First-principles data

Formula, Case, Theory, Remark, Result
bare W(110), "reaction MoCl5 → MoCl4* + Cl* at a full inhibitor layer of FC6H4NH2 (bound by FC6H4NH2 → C6H5NF* + ½ H2; 2.7 per nm²), less one molecule per cell,, 1.48 nm² cell, gas at 10 Pa", transition-state theory on optB88-vdW//r2SCAN+rVV10, "not checked against measurements; the inhibitors move aside, over an unknown barrier; with estimated vibrations", "log10 of the net rate per site in s⁻¹, ignoring competing reactions (250 °C) 4.1; log10 of the net rate per site in s⁻¹, ignoring competing reactions (400 °C) 4.1; log10 of the net rate per site in s⁻¹, ignoring competing reactions (550 °C) 4.0"
pristine TiN(100), "reaction C2H5S* → C2H5* + S* at a full inhibitor layer of diethyl sulfide (bound by Et2S → C2H5S* + C2H5*; 2.2 per nm²), 1.78 nm² surface unit cell", transition-state theory on optB88-vdW//r2SCAN+rVV10, "r2SCAN+rVV10 missed its lab check on layers' densities and losses; the product can fall back, so it assumes a further step that takes 1 s; the products may lie far above their lowest places; the reference surface relaxed to a lower form; with estimated vibrations", "log10 of the net rate per site in s⁻¹, ignoring competing reactions (150 °C) -6.9; log10 of the net rate per site in s⁻¹, ignoring competing reactions (250 °C) -5.5; log10 of the net rate per site in s⁻¹, ignoring competing reactions (350 °C) -4.6; log10 of the net rate per site in s⁻¹, ignoring competing reactions (450 °C) -4.0"
amorphous SiO2 surface with an OH density of 4.1 nm⁻², "reaction O-[C3H9Si]* + Co(iPr-amd)2 → O-Co(iPr-amd)* + [C3H9Si]iPr-amd (Co(iPr-amd)2 = bis(N,N'-diisopropylacetamidinato)cobalt) at a full inhibitor layer of (dimethylamino)trimethylsilane (bound by SiMe3(NMe2) + H* → SiC3H9* + C2H7N; 2.8 per nm²), less one molecule per cell,, 1.45 nm² periodic slab, gas held at 10 Pa", transition-state theory on ωB97M-V//r2SCAN+rVV10, not checked against measurements; a higher saddle may lie on the way; an unconfirmed saddle; one patch of a glass that a learned potential made; the separated products may be too high; the slab has a lower form; with estimated vibrations, "log10 of the net rate per site in s⁻¹, ignoring competing reactions (150 °C) -30.7; log10 of the net rate per site in s⁻¹, ignoring competing reactions (250 °C) -25.8; log10 of the net rate per site in s⁻¹, ignoring competing reactions (350 °C) -22.5"
amorphous HfO2 surface with an OH density of 6.7 nm⁻², "reaction Hf(NMe2)4 → HfC8H24N4(H)* (in which the surface's O-H bond parts, with what it took from the surface in brackets; Hf(NMe2)4 = tetrakis(dimethylamido)hafnium) at a full inhibitor layer of isopropanol (bound by iPrOH + OH* → C3H7O* + H2O; 5.0 per nm²), less one molecule per cell,, 1.19 nm² periodic slab, gas held at 10 Pa", transition-state theory on HSE06-D3(BJ)//r2SCAN+rVV10, "not checked against measurements; one patch of a glass that a learned potential made; the product can fall back, so it assumes a further step that takes 1 s; with estimated vibrations", "log10 of the net rate per site in s⁻¹, ignoring competing reactions (150 °C) -25.7; log10 of the net rate per site in s⁻¹, ignoring competing reactions (250 °C) -24.8; log10 of the net rate per site in s⁻¹, ignoring competing reactions (350 °C) -24.1"
"Si0.5Ge0.5(100), with OH on each dimer's Si and H on its Ge, on alternate sides of the row", "reaction Ge-H* + Hf(NMe2)4 → Ge-Hf(NMe2)3* + HNMe2 (Hf(NMe2)4 = tetrakis(dimethylamido)hafnium), 1.22 nm² cell, gas at 10 Pa", transition-state theory on r2SCAN+rVV10, this method missed its lab check on sticking probabilities; one random arrangement of the alloy; with estimated vibrations, "log10 of the net rate per site in s⁻¹, ignoring competing reactions (150 °C) -1.7; log10 of the net rate per site in s⁻¹, ignoring competing reactions (250 °C) -2.6; log10 of the net rate per site in s⁻¹, ignoring competing reactions (350 °C) -3.2; log10 of the net rate per site in s⁻¹, ignoring competing reactions (450 °C) -3.6"
amorphous MoO3 with 4.1 OH per nm² (a model of molybdenum's native oxide), "reaction C2H3O2* + H2O → AcOH + OH* at a full inhibitor layer of acetic acid (bound by AcOH + OH* → C2H3O2* + H2O; 4.1 per nm²), 1.46 nm² cell, gas at 10 Pa", transition-state theory on optB88-vdW//r2SCAN+rVV10, "r2SCAN+rVV10 missed its lab check on layers' densities and losses; an upper limit; from a constrained structure, not a true saddle; one patch of a glass that a learned potential made; the loss may only thin the layer; with estimated vibrations", "log10 of the net rate per site in s⁻¹, ignoring competing reactions (150 °C) 0.9; log10 of the net rate per site in s⁻¹, ignoring competing reactions (250 °C) 1.4; log10 of the net rate per site in s⁻¹, ignoring competing reactions (350 °C) 1.7; log10 of the net rate per site in s⁻¹, ignoring competing reactions (450 °C) 1.9"
bare (10-10) face of ruthenium, "reaction Hf(NMe2)4 → Hf(NMe2)3* + NMe2* (Hf(NMe2)4 = tetrakis(dimethylamido)hafnium), 0.92 nm² periodic slab, gas held at 10 Pa", transition-state theory on rev-vdW-DF2//r2SCAN+rVV10, "this method missed its lab check on sticking probabilities; crowded by its periodic images; its electronic state is in doubt; r2SCAN+rVV10's magnetism here may be an artefact; the product can fall back, so it assumes a further step that takes 1 s; with estimated vibrations", "log10 of the net rate per site in s⁻¹, ignoring competing reactions (150 °C) -0.1; log10 of the net rate per site in s⁻¹, ignoring competing reactions (250 °C) -0.1; log10 of the net rate per site in s⁻¹, ignoring competing reactions (350 °C) -0.1; log10 of the net rate per site in s⁻¹, ignoring competing reactions (450 °C) -0.1"
bare (111) face of copper, "reaction C8H17S* + H2 → OctSH + H* at a full inhibitor layer of 1-octanethiol (bound by OctSH → C8H17S* + ½ H2; 6.1 per nm²), 1.48 nm² periodic slab, gas held at 10 Pa", transition-state theory on optB88-vdW//r2SCAN+rVV10, r2SCAN+rVV10 missed its lab check on layers' densities and losses; a higher saddle may lie on the way, "log10 of the net rate per site in s⁻¹, ignoring competing reactions (150 °C) -20.7; log10 of the net rate per site in s⁻¹, ignoring competing reactions (250 °C) -14.8; log10 of the net rate per site in s⁻¹, ignoring competing reactions (350 °C) -10.9; log10 of the net rate per site in s⁻¹, ignoring competing reactions (450 °C) -8.0"
non-crystalline Si3N4 with 4.3 surface NH2 and 4.3 surface NH per square nanometer, "reaction N-H* + MoCl5 → N-MoCl4* + HCl at a full inhibitor layer of phenol (bound by phenol → C6H5O* + H*; 1.7 per nm²), less one molecule per cell,, 1.16 nm² periodic slab, gas held at 10 Pa", transition-state theory on optB88-vdW//r2SCAN+rVV10, not checked against measurements; its edge-sharing tetrahedra may be unusually reactive; its electronic state is in doubt; one patch of a glass that a learned potential made; the slab has a lower form; with estimated vibrations, "log10 of the net rate per site in s⁻¹, ignoring competing reactions (250 °C) 4.1; log10 of the net rate per site in s⁻¹, ignoring competing reactions (400 °C) 4.0; log10 of the net rate per site in s⁻¹, ignoring competing reactions (550 °C) 3.6"
"Si(100)-(2×1), with one NH2 and one H on each dimer, and every NH2 on the same side of the row", "reaction Si-H* + HfCl4 → Si-HfCl3* + HCl, 1.18 nm² cell, gas at 10 Pa", transition-state theory on rev-vdW-DF2//r2SCAN+rVV10, this method missed its lab check on sticking probabilities; with estimated vibrations, "log10 of the net rate per site in s⁻¹, ignoring competing reactions (150 °C) -9.9; log10 of the net rate per site in s⁻¹, ignoring competing reactions (250 °C) -5.5; log10 of the net rate per site in s⁻¹, ignoring competing reactions (350 °C) -4.3; log10 of the net rate per site in s⁻¹, ignoring competing reactions (450 °C) -3.7"